First-principles data

[PBEsol + Landauer transport] oxygen at a Σ5 coincidence-site-lattice symmetric tilt boundary in fcc Al, (210) plane and [001] tilt axis, interstitial solute, areal density 2.8 nm⁻² (remark: the same calculation in r2SCAN missed its lab check on pure metals' clean boundaries; may not be converged): ΔγGB (specific resistance change from the clean GB) = 0.14 fΩ m², AR = 0.526 fΩ m², mean electron reflection probability = 44.0 %, Landauer conductance per unit area = 0.8360 ×10¹⁵ S/m²
[ωB97M-V/SMD//B3LYP-D4] the aqueous cleavage of the In-O bond of In(OH)2(H2O)-OIn(OH)2(H2O) (a cluster model of In2O3) by H2PO4⁻, 3 further explicit waters, etchant at 1 mol/L, an alternative to the lowest path found, a path on which the metal first binds the new group (remark: this method missed its lab check; the metal has fewer neighbors than in many solids, so may react far more easily than its film; the metal may hold too few waters; ωB97M-V's barriers on metals are below measured ones; forms with a further bridge, which can be much lower, were left out): ΔG‡(25 °C, largest rise from reactants or any earlier minimum) = 51.7 kJ mol⁻¹
[r2SCAN molecular dynamics] low-quartz SiO2(0001) with 5.6 HF per nm² in addition to 9.7 geminal silanols per nm², one impact of a neutral 50 eV Ar atom, normal impact, aimed 0.1 Å from the top Si atom, perpendicular distances of the path 0.63 Å to O 3.1 Å above the top and 0.63 Å to H 2.6 Å above the top, slab temperature 0 K, depth zero at the host's highest atom, positive into the slab, negative above (remark: the total energy wasn't well conserved; one trajectory, not a mean): Ek(slab) after 25.7 fs = 23.29 eV, Ek(slab) after 33.1 fs = 21.67 eV, Ek(slab) after 48.7 fs = 21.90 eV, Ek(slab) after 99 fs = 24.50 eV, Ek(slab) after 202.9 fs = 19.44 eV, Ek(slab) after 243.6 fs = 15.77 eV
[DFT (r2SCAN)] In-Ga-Zn oxide (amorphous, 3:1:1 metal atomic ratio), O atom (bonded to 1 In, 1 Ga and 2 Zn; 2.57 Å from the defect) at an O vacancy with one H 3.6 Å away (charge -1; as H on metal; the missing O was bonded to 2 In and 1 Zn; the metals nearest to the vacant site are In at 1.6 Å, In at 2.1 Å, In at 2.2 Å, Zn at 2.6 Å and Zn at 3.1 Å) (remark: such values missed their lab check; a learned potential made the glass; it may ionize in a larger cell; metals trap two of the electrons, and in HSE06 such forms are almost never as stable as charge +1): ¹⁷O NMR quadrupolar coupling parameter C_Q = -3.39 MHz, η (EFG) = 0.59
[HSE06 on r2SCAN geometries] monoclinic HfO2 (-111) surface, originally unterminated, in which S replaces O at 5.3 per square nanometre, recoil ejection of HfS3 from the surface, HfS3 incl. shared ligands, outward surface-normal kick, 3 Hf-O, 5 S-Hf surface bonds, Hf 1.44 Å below the top atom, 1.31 nm² cell, 0 K (remark: not checked against measurements): energy to remove a neutral HfS3 fragment to infinity without any relaxation = 17.32 eV
[rev-vdW-DF2//r2SCAN+rVV10] NH2/NH-terminated a-Si3N4 (4.3 NH2 nm⁻², 4.3 NH nm⁻²), etch step (*N)SiF3 + HF(g) → *NH + SiF4(g) (HF breaking the last Si-N back bond, with a neighbouring group of the surface as the proton's relay; once the site has reacted with 2 HF), Si site with initial Si-F bond lengths of 1.57, 1.58 and 1.59 Å and Si-N of 1.68 Å, cleavage of the 1.68 Å bond, 1.16 nm² surface cell (remark: not checked against measurements; its edge-sharing tetrahedra may be unusually reactive; one patch of a glass that a learned potential made; one site of one small amorphous model; the reference surface relaxed to a lower form; the surface is metastable, as it has a lower form): net energy change from isolated reactants to isolated products = -0.73 eV, relative energy of the adsorbed product state (separated reactants = 0) = -1.05 eV, energy required to desorb the volatile reaction product = 0.31 eV
[HSE06 on r2SCAN geometries] amorphous-phase In2O3, In atom (bonded to 6 O; 3.41 Å from the defect) at an O vacancy (charge 0; the missing O was bonded to 4 In; nearest metals In at 2.0 Å, In at 2.1 Å, In at 2.3 Å, In at 2.8 Å and In at 3.4 Å) (remark: such values missed their lab check, which had only other elements; a learned potential made the glass; the structure isn't a minimum in HSE06; it may ionize in a larger cell): ¹¹⁵In NQCC (C_Q) = -188 MHz
[r2SCAN+rVV10] Be-doped polar orthorhombic ZrO2 (Pca2₁) with Be on 3.12% of cation sites and charge-compensating vacancies on 1.56% of O sites, (111) thin film, in-plane biaxial strain 0%, one Zr31BeO63 quasirandom supercell, homogeneous ferroelectric switching along the Pbcm path in which O²⁻ penetrates the cation planes (remark: not checked against measurements): activation barrier for ferroelectric switching = 142.2 meV per formula unit, relative energy of the reversed state (initial state = 0, dopants not redistributed) = 13.3 meV per formula unit, half the switched polarization along c = 70.2 μC cm⁻², out-of-plane spontaneous polarization = 41.1 μC cm⁻²
[DFT (r2SCAN)] In-Ga-Zn oxide (amorphous, 1:3:2 metal atomic ratio), Ga atom (bonded to 4 O; 2.83 Å from the defect) at an O vacancy (charge 0; the missing O was bonded to 1 In and 2 Ga; nearest metals Ga at 1.8 Å, In at 1.8 Å, Ga at 2.8 Å, Ga at 3.3 Å and Zn at 3.3 Å) (remark: not checked against measurements; a learned potential made the glass; with the core hole its sign may differ): initial-state Ga 1s core-level binding energy shift relative to the Ga average in the defect-free film = 0.20 eV, Ga 1s binding energy shift in the initial-state approximation, relative to the same atom without the defect = -0.27 eV
[RPBE] single Pd atom adsorbed on W(110) precovered with a (2×1) half monolayer of O in threefold hollows, no chemical reaction with the support (remark: the same calculation in r2SCAN+rVV10 missed its lab check): energy gain on adsorption of an isolated atom, E(slab) + E(free atom) − E(adatom/slab) = 3.07 eV
[HSE06 ΔSCF on r2SCAN geometries] amorphous In-Ga oxide (In:Ga = 1:2), Ga atom (with a share of the trapped electrons; neighbours O at 1.92, 1.94 and 1.95 Å; nearest metal Ga at 2.68 Å; 1.64 Å from the defect) at an O vacancy (charge 0; the missing O was bonded to 3 Ga; nearest metals Ga at 1.5 Å, Ga at 1.6 Å, Ga at 2.6 Å, In at 3.1 Å and Ga at 3.4 Å) (remark: not checked against measurements; a learned potential made the glass): XPS chemical shift ΔEb of the Ga 2p level relative to its mean in the defect-free film = -0.73 eV
[LAK on r2SCAN geometries] amorphous In-Zn-O with In:Zn = 5:1, O atom (bonded to 4 In; 2.45 Å from the defect) at interstitial H (charge -1; as H on metal; nearest metals Zn at 1.7 Å, In at 1.9 Å, In at 2.3 Å, In at 3.1 Å and In at 3.4 Å) (remark: such values missed their lab check; a learned potential made the glass; usually not the lowest form at this charge): ¹⁷O NMR quadrupolar coupling parameter C_Q = 2.44 MHz
[HSE06 on r2SCAN geometries] amorphous Ga-Zn oxide (Ga:Zn = 5:1), O atom (bonded to 2 Ga and 1 Zn; 3.60 Å from the defect) at interstitial H (charge -1; as a hydroxyl; nearest metals Zn at 2.5 Å, Ga at 2.5 Å, Zn at 2.6 Å, Ga at 2.8 Å and Ga at 3.0 Å) (remark: such values missed their lab check; a learned potential made the glass; metals trap two of the electrons): ¹⁷O NMR quadrupolar coupling parameter C_Q = 6.34 MHz
[hybrid DFT (HSE06)] aluminum substituting for germanium in a free-standing black-phosphorus-like puckered GeSe monolayer (remark: such sites, shapes and spins missed their lab check): total spin moment, charge state -1 = 0.0 μB, distance from Al to the nearest Se atom, charge state q = -1 = 2.36 angstrom, Bader charge on Al (q = -1) = 2.19 e
[DFT (r2SCAN)] In-Ga-Zn oxide (amorphous, 2:3:1 metal atomic ratio), In atom (bonded to 6 O at 2.13 to 2.27 Å), quenched, defect-free, sample ID 5 (remark: such values missed their lab check, which had only other elements; a learned potential made the glass): ¹¹⁵In NQCC (C_Q) = -91 MHz, η (EFG) = 0.35
[LAK on r2SCAN geometries] amorphous In-Zn oxide (In:Zn = 1:1), In atom (bonded to 5 O; 3.75 Å from the defect) at an O vacancy holding one H (charge +1; as H on metal; the missing O was bonded to 1 In and 3 Zn; nearest metals In at 1.8 Å, Zn at 2.1 Å, Zn at 2.3 Å, Zn at 3.1 Å and Zn at 3.3 Å) (remark: such values missed their lab check, which had only other elements; a learned potential made the glass; includes a lasting rearrangement of the glass): ¹¹⁵In NQCC (C_Q) = -84 MHz
[ωB97M-V//r2SCAN+rVV10] LaF3(0001), ligand transfer F* + BCl3 → Cl* + BFCl2, which hands Cl to a top La atom (originally bonded to 9 F; already with 1 Cl in place of as many F), 1.33 nm² cell (remark: not checked against measurements; other bonds change too): reaction energy from the strongest-bound state located to the separated products = 1.30 eV
[r2SCAN+rVV10] amorphous InGaZnO4 with 6.9 OH/nm², band of the skeletal bend at O bonded to Al, C and Ga (mixed with the Al-O stretch of O bonded to Al, C and Ga; one mode per cell) at the reacting site before the step O-AlMe(OiPr)* + H2O → O-Al(OH)(OiPr)* + CH4 (earlier: AlMe2(OiPr) monomer binds at O-H and loses Me as CH4), simulation cell of 1.2 nm² (remark: not checked against measurements; one small patch, and a learned potential made the glass): IIR per cell (E ⊥ surface) = 0.0 km/mol
[r2SCAN+rVV10] one V atom on free-standing monolayer 1H-MoTe2 with one Mo vacancy, where it lands, in a periodic sheet of 62 atoms: absolute HOMO level on the vacuum scale, atom side = -4.52 eV, LUMO level, with the atom-side vacuum level as zero = -4.13 eV
[r2SCAN+rVV10//rev-vdW-DF2] Co(Me-amd)2 adsorbed on Si-terminated CoSi2(111) precovered with 5.4 CH3 per nm², 1.49 nm² cell, Me-amd: N,N'-dimethylacetamidinate (remark: the same calculation in rev-vdW-DF2 missed its lab check on clean surfaces; the surface itself rearranges; an adsorbed state may be short-lived; may be bound too weakly, as this method favours another spin): ΔE_ads (negative for stable adsorption) = -3.05 eV, ΔΔE_ads vs. clean surface (positive = weaker binding) = 1.16 eV
[binary-encounter-Bethe (BEB) theory on G0W0 levels//ωB97X-D3(BJ)] gaseous Nb(NH2), name: amidoniobium (remark: not checked against measurements): peak electron-impact TICS = 10.9 Å², position of the maximum in the electron ionisation cross-section = 58 eV
[PBE0-D3(BJ)/SMD//B3LYP-D4] the aqueous cleavage of the Si-O bond of Si(CH3)2(OH)-OSi(OH)3 (a cluster model of a low-k organosilicate) by water (helped by NH3), 3 further explicit waters, etchant at 1 mol/L, associative path (remark: this method missed its lab check): ΔG(separated reactants → reactant complex) at 25 °C = -0.3 kJ mol⁻¹, Gibbs free energy change for forming the intermediate adduct from the separated reactants at 25 °C = 69.1 kJ mol⁻¹, G(TS2) − G(separated reactants) for the Si–O bond-breaking step at 25 °C = 87.6 kJ mol⁻¹, ΔG of the product complex vs. separated reactants (25 °C) = 17.4 kJ mol⁻¹
[rev-vdW-DF2] AbbA-BccB-CaaC-AccA-stacked 4-layer GaS, registry given bottom first, anions in caps (remark: not checked against measurements): atom-averaged electrostatic potential of layer 2 minus that of layer 1 (counting from the bottom) = -9.1 mV, atom-averaged electrostatic potential of layer 3 minus that of layer 2 (counting from the bottom) = -16.1 mV, atom-averaged electrostatic potential of layer 4 minus that of layer 3 (counting from the bottom) = -7.0 mV
[HSE06-D3(BJ)//r2SCAN+rVV10] H-covered Ge(110) surface, apart from the reacting sites, reaction C2H4(g) → C2H4* (addition to dangling bonds; one C atom bonds to each site) at two top atoms that face each other across a trough (bare Ge and bare Ge), surface supercell of 1.36 nm² (remark: r2SCAN+rVV10 missed its lab check on barriers): energy barrier measured from the adsorbed state = 0.26 eV, saddle-point energy relative to the separated reactants = -0.37 eV, reverse barrier = 1.92 eV, maximum uphill energy along the reaction pathway, from any state to any later one = 0.26 eV
[rev-vdW-DF2] the reaction Ta(CH3O)4N* → Ta(CH3O)4* + N* on N-terminated ε-TaN(10-11) (remark: this method missed its lab check; the saddle has no imaginary mode on a rigid slab; the barrier may be too low, as DFT didn't follow the whole path): forward activation barrier from the adsorbed reactant = 0.69 eV
[PBE0-D3(BJ)/SMD//B3LYP-D4] aqueous cleavage of the Si-Si bond of SiF-Si under the dimer of a nine-atom cage cut from Si(100) and capped with H (a cluster model of silicon) by water, competing associative path, not the lowest found, 3 extra explicit waters, pure water (remark: this method missed its lab check; rough, as a constrained structure stands in for a saddle): ΔG‡(25 °C, largest rise from reactants or any earlier minimum) = 95.0 kJ mol⁻¹
[hybrid DFT (HSE06)] interstitial O near the Al2SiO5/GaN(0001) interface, 3.1 Å into the amorphous Al2SiO5 from interface 2, the N face, (000-1), of GaN against Al2SiO5, bonded to 1 Al + 1 O at charge +1, bonded to 1 Al + 1 Si at charge -2, Fermi level at the VBM of GaN, against O2 molecules (remark: one site in one model; the defect moves or rebonds away from this site; not checked against measurements): ΔEf, charge state -1 = 2.95 eV
[DFT (r2SCAN)] zircon-type ZrSiO4, hydrogen interstitial defect (H_i), charge +1, C1 symmetry, atom: the defect's H, with 1 O and 1 Zr as neighbours: largest principal self-force constant with all other atoms frozen = 35.6 eV/Å², on-site force constant along the intermediate principal axis (all other atoms fixed) = 5.37 eV/Å², on-site force constant along the softest direction (all other atoms fixed) = 2.28 eV/Å², H − D isotopic difference in harmonic zero-point vibrational energy (ZPVE) = 90 meV
[r2SCAN ΔSCF on r2SCAN+rVV10 geometries] hydroxyl-covered hexagonal La2O3(0001) bearing 10.0 OH groups per square nanometer, surface O atom (bonded to H and 2 La, and to Zr of the adsorbate; donating an H bond to O; level with the adsorbate-free surface's top heavy atom; one of 2 alike) beside the adsorbed product of the step O-H* + ZrCl4 → O-ZrCl3* + HCl, surface coverage 0.83 nm⁻² (remark: its lab check passed, but had no case like this; one of several forms of this termination; the surface is metastable, as it has a lower form; the substrate's O line converged slowly; the product may have lower forms; a little less sure, as it converged slowly): O 1s core-level shift with respect to the substrate line = 2.57 eV, O 1s XPS shift due to final-state effects, measured from the substrate's own peak = 1.13 eV
[transition-state theory on PBEsol] single Hf atom adsorbed on monolayer 1T-ZrS2 (remark: the same calculation in r2SCAN+rVV10 missed its lab check on barriers; the prefactor is assumed, and may be tenfold off): rate constant k_hop(25 °C) per path, easiest direction = 0.00013 s⁻¹, rate constant k_hop(100 °C) per path, easiest direction = 0.36 s⁻¹, rate constant k_hop(250 °C) per path, easiest direction = 3400 s⁻¹, rate constant k_hop(400 °C) per path, easiest direction = 570000 s⁻¹
[r2SCAN+rVV10] Cl substituting for Si at the coincidence interface of B20 CoSi(001) with two sheets of graphene, substituting for Si 1.0 Å from the interface plane, one solute atom per 0.77 nm², matched at 4:15 surface cells, rotated by 15°, graphene strained by 0.8% and -3% (remark: not checked against measurements; an idealized interface, with no sites tried inside the graphene; r2SCAN probably overstates its magnetism; may not be fully relaxed; the host has moments that may be an artifact; the interface was relaxed in a higher electronic state; the solute relaxes over 1 Å off that site): bulk-to-segregation-site energy difference for the solute, substitutional in bulk CoSi as reference (negative = exothermic segregation) = -3.74 eV
[r2SCAN on HSE06 geometries] wurtzite AlN in P63mc, Zr on Al's site next to Zr on Al's site, charge -1, spin 1/2, about Cs symmetry, nucleus: Al with 4 N at 1.83 to 1.90 Å, 3.25 Å from the atom with the most spin, mean of 2 alike (remark: the isotropic part lacks core polarization): a_iso(²⁷Al) = 20.8 MHz, axial part b of the aluminum-27 hyperfine interaction (A∥ = A_iso + 2b) = 1.25 MHz